Computed values

Formula	Case	Method	Remark	FS segregation energy with the solute in its most stable site on either fracture surface, substitutional site in bulk Mo as zero (negative = bound) [eV]
bcc Mo Σ5 (210)[001] symmetrical tilt grain boundary with Pt impurity	one segregated atom for every 0.89 nm² of boundary	r2SCAN meta-GGA	not checked against measurements; the fracture surfaces are metastable	-1.89